Computed values

| compound | symmetry | functional | absorption cross section per unit volume of a small sphere in water from 400 to 700 nm [μm²/μm³] | absorption cross section per unit volume of a small sphere in water from 700 to 1350 nm [μm²/μm³] |
|---|---|---|---|---|
| SrAl(PO4)2 | P-3m1, No. 164 | r2SCAN meta-GGA | 4.1 | 12 |
| Mg3Ag3Al2 | Immm, No. 71 | r2SCAN meta-GGA | 8.5 | 2.2 |